Computed values

- orthorhombic gallium oxychloride (No. 59): r2SCAN+rVV10 conduction-band density of states effective mass 0.37 m0, electron effective mass in the lightest direction 0.32 m0, maximum directional electron effective mass 0.44 m0, energy separation to the next conduction band at the CBM 1.52 eV, valence-band DOS effective mass 9.57 m0, hole effective mass in the lightest direction 1.25 m0
- ZnO, doped with 10^16.7 cm⁻³ Li, grown at 725 °C with anion share 1 and 10^−2 bar of hydrogen: our DFT code (r2SCAN) (remark: hydrogen from H2 or its compound with the anion, whichever gives it the lower chemical potential) electron chemical potential at 300 K 0.226 eV, acceptor energy level 0.234 eV, base-10 logarithm of the equilibrium solubility in cm⁻³ 20.55, dopant chemical potential relative to saturation -1.29 eV
- orthorhombic LiLaSiSe$_{4}$ (No. 40): r2SCAN+rVV10 density ρ 4.67 g/cm3, E$_{compound}$ − E$_{competing}$ phases -7 meV/atom, cohesive energy per atom 4.48 eV atom⁻¹
- ZnGeO3 (C2/m): DFT-HSE06 theoretical bandgap energy 4.5 eV
- tetragonal Mo$_{4}$As (No. 129): r2SCAN, with faces that a learned potential relaxed and DFT didn't formation energy of a 5 nm nanoparticle from MLIP-relaxed slabs (no DFT relaxation) 0.195 eV atom⁻¹
- tetragonal Th$_{2}$Au (No. 140): DFT-r2SCAN density ρ 13.08 g/cm3, E$_{compound}$ − E$_{competing}$ phases -13 meV/atom, cohesive energy per atom 5.56 eV atom⁻¹, DOS at E$_{F}$ 1.14 per eV per atom
- tetragonal Th$_{2}$PtCu$_{3}$Sn$_{4}$ (No. 115): DFT-PBE ΔH$_{f}$ -0.4 eV atom⁻¹
- triclinic potassium plumbite (No. 2): G0W0 with spin-orbit coupling theoretical bandgap energy 3.5 eV
- Ra3CoScO6 (Pc): DFT-r2SCAN average volume per atom 18 Å³ per atom
- H2N–Si(NH)–O–Si–F dimers at +0.5% strain: VASP (PBE, half hole) ΔBE(Si 2p, left atom) 1.52 eV, ΔE$_{B}$(Si 2p) of the right atom 2.03 eV
- wurtzite beryllium oxide (No. 186): r2SCAN+rVV10 density ρ 3.05 g/cm3, E$_{compound}$ − E$_{competing}$ phases -2991 meV/atom, cohesive energy per atom 6.39 eV atom⁻¹ [measured: density 3.03 g/cm³ (alpha, 300 K), cohesive energy 283 kcal/mol (four-coordinate structure)]
- tetragonal lanthanum sulfide iodide (No. 129): r2SCAN+D4 magnetization M 0.0 μ_B/atom
- orthorhombic LaRu$_{2}$C$_{2}$ (No. 70): DFT-r2SCAN density ρ 8.59 g/cm3, E$_{compound}$ − E$_{competing}$ phases 40 meV/atom, cohesive energy per atom 6.55 eV atom⁻¹, DOS at E$_{F}$ 0.51 per eV per atom
- 800 °C-grown Ge with 10^19.7/cm³ Al doping: VASP (PBEsol with hybrid band edges) (remark: in holes, at the solubility limit) log10 of the maximum achievable doping in cm⁻³ 20.35
- rhombohedral La$_{2}$GeI$_{2}$ (No. 166): optB86b-vdW magnetization M 0.0 μ_B/atom
- Si: silicon with 3 Si removed, in charge state −2, structure 6f3b2f: our DFT code (PBEsol) energy relative to the starting structure -1.47 eV